Calculated properties

* MnF$_2$(101) on a NiF$_2$(100) substrate: r²SCAN+rVV10 with HSE06 band edges barrier height for holes going from the film to the substrate 1.20 eV, barrier height for electrons going from the substrate to the film 0.0314 eV
* I41/amd Mg2NF(001) on Fm-3m LiF(100): r²SCAN+rVV10 with HSE06 band edges barrier height for holes going from the film to the substrate 5.15 eV, barrier height for electrons going from the substrate to the film -3.03 eV
* SnF$_3$(100) on a FeSi(100) substrate: r²SCAN+rVV10 with HSE06 band edges barrier height for holes going from the film to the substrate -1.78 eV, barrier height for electrons going from the substrate to the film 0.737 eV
* LaN(100) on a KMnF$_3$(100) substrate: r²SCAN+rVV10 with HSE06 band edges barrier height for holes going from the film to the substrate 1.70 eV, barrier height for electrons going from the substrate to the film -2.74 eV
* BeSiN$_2$(100) on a LaGaO$_3$(110) substrate: r²SCAN+rVV10 with HSE06 band edges barrier height for holes going from the film to the substrate 1.52 eV, barrier height for electrons going from the substrate to the film 2.52 eV
* P4/nmm PrSF(001) on P4/nmm LaSF(001): r²SCAN+rVV10 with HSE06 band edges (remark: 4f levels left out) barrier height for holes going from the film to the substrate 0.257 eV, barrier height for electrons going from the substrate to the film -0.0189 eV
* hexagonal GaN(11$\bar{2}$0) on a ZnO(11$\bar{2}$0) substrate, coincidence cell 2: r²SCAN+rVV10 with HSE06 band edges barrier height for holes going from the film to the substrate 0.700 eV, barrier height for electrons going from the substrate to the film 1.38 eV; vs expt.: the interface of GaN with ZnO: valence band offset 0.8 eV (GaN's edge is the higher); the interface of ZnO with GaN: conduction band offset 0.53 eV (in size, (0001) face, sputtered polycrystalline ZnO on GaN(0001), type II, photoemission)
* GaAs(110) on a Si(110) substrate: r²SCAN+rVV10 with HSE06 band edges barrier height for holes going from the film to the substrate 0.165 eV, barrier height for electrons going from the substrate to the film 0.355 eV; vs expt.: the interface of Si with GaAs: valence band offset 0.05 eV (Si's edge is the higher, photoemission), conduction band offset 0.19 eV (GaAs's edge is the higher, (110) face, amorphous Si on GaAs(110), photoemission)
* P42/mnm TiO2(110) on P63/m Si3N4(11-20): r²SCAN+rVV10 with HSE06 band edges barrier height for holes going from the film to the substrate 0.511 eV, barrier height for electrons going from the substrate to the film -1.91 eV
* Fm-3m NaBr(100) on Cmc21 Al4CO4(010): r²SCAN+rVV10 with HSE06 band edges barrier height for holes going from the film to the substrate -0.453 eV, barrier height for electrons going from the substrate to the film -0.324 eV
* MgI$_2$(0001) on a SbI$_3$(0001) substrate: r²SCAN+rVV10 with HSE06 band edges barrier height for holes going from the film to the substrate -0.508 eV, barrier height for electrons going from the substrate to the film 1.44 eV
* Li$_2$S(111) on a SrAl$_4$O$_7$(110) substrate, coincidence cell 2: r²SCAN+rVV10 with HSE06 band edges barrier height for holes going from the film to the substrate 1.74 eV, barrier height for electrons going from the substrate to the film 0.475 eV